Simulation summary

compound & space group & system & theory & remark & result \\
\hline
PbIn4S3 & No. 139 & - & GGA-PBEsol & - & theoretical electronic band gap 0.00 eV \\
CdSnSTe & Pmm2 & on the lattice of CdHgSTe & r²SCAN & - & mean NN distance 2.590 Å; average Sn-site bond length (4 nearest neighbors) 2.811 Å \\
TaPtAl & F-43m & -1.2% uniaxial strain along [110] & M06-2X & - & theoretical min. direct gap 3.434 eV \\
ordered HfS2Br1.5Cl0.5 & No. 1 & - & rVV10 & - & minimum optical phonon frequency ω_min at the Γ point (imaginary modes negative) 69.67 cm-1 \\
RbScSe2 & P-3m1 & - & LDA & - & hole effective mass (harmonic mean over directions) 0.354 m₀ \\
cadmium carbodiimide & No. 119 & - & GGA-PBEsol & - & elastic stiffness c13 73.88 GPa; elastic stiffness c33 197.2 GPa; elastic stiffness c44 7.83 GPa; ν_H 0.429; v_L (polycrystal) 4.502 km/s; aggregate shear-wave velocity V_S 1.583 km/s \\
MoNbAs2 & No. 44 & - & r²SCAN+SOC & - & ΔH_f -0.53 eV per atom \\
CaAlNbIr2 & I-4m2 & - & PET-OMat-S (machine-learned potential) & without LO-TO splitting & top zone-centre optical mode 314 cm-1 \\
GaZnCu & No. 189 & with the lattice vectors of IrZnGa & HSE & doubtful & density of states within about 0.2 eV of the Fermi energy 0.203 states/eV per atom \\
ordered Ta0.75Nb0.25NO & No. 8 & - & GGA-PBEsol & - & modulus of rigidity (Hill average) 71.83 GPa; polycrystalline Young's modulus (Hill) 195.4 GPa; maximum phonon frequency at Γ (simulation cell) 940.6 cm-1; ΔH_mix relative to TaNO (C2/m) and NbNO (C2/m) 4.062 meV/atom; ν_H 0.360; v_L (polycrystal) 6.485 km/s \\
PdBaP & No. 194 & - & PET-MAD-S 1.6 (machine-learned potential) & - & ΔH_f -1.10 eV per atom \\
CaTl2Br4 & C2/m & - & GGA-PBEsol & - & minimum optical phonon frequency ω_min at the Γ point (imaginary modes negative) 27.44 cm-1; mean high-frequency relative permittivity 4.247; orientationally averaged refractive index in the long-wavelength limit 2.061 \\
Pt4S3O & No. 121 & - & AM05 & doubtful: it includes the strain energy of another functional's geometry & ΔH_mix relative to PtS (P42/mmc) and PtO (P42/mmc) 15.47 meV/atom \\
ordered Hf0.75Zr0.25O2 & No. 215 & - & r²SCAN & - & electron band mass 1.05 m₀ \\
Rh3La2Ge & No. 166 & biaxial ε_∥ = -4.5%, (0001) plane & r²SCAN & - & volume per atom 18.0 Å^3/atom \\
Au2IrRu & No. 119 & - & GGA-PBEsol & - & ΔH_f 0.41 eV per atom \\
VMgO3 & No. 63 & uniaxial strain ∥ [001]: -1% & GGA-PBEsol & - & minimum optical phonon frequency ω_min at the Γ point (imaginary modes negative) 89.92 cm-1 \\
HfPb2GeO8 & Cmm2 & on the lattice of HfSn2GeO8 & GGA-PBEsol & doubtful & static k value 24.4 \\
GaCu2BTe4 & No. 82 & uniaxial strain ∥ [100]: -1% & HSE & - & theoretical min. direct gap 1.849 eV \\
A15 IrV3 & - & uniaxial strain ∥ [001]: +3% & r²SCAN & - & density of states within about 0.2 eV of the Fermi energy 0.539 states/eV per atom; E(ε) − E(0) 15.17 meV/atom; uniaxial stress (tension positive) 11.71 GPa \\
AlAg2Sr & No. 166 & - & PET-MAD-S 1.6 (machine-learned potential) & - & ΔH_f -0.26 eV per atom \\
Ni2TiMg & No. 225 & with the lattice vectors of MgZrNi2 & HSE & - & magnetic moment per atom 0.50 μ_B/atom \\
Ta6Ge2P & No. 189 & - & optB86b-vdW & - & density of states within about 0.2 eV of the Fermi energy 0.843 states/eV per atom \\
ScLaAs & No. 129 & with the lattice vectors of SrScAs & r²SCAN & - & mean NN distance 2.975 Å; average La-site bond length (4 nearest neighbors) 3.229 Å \\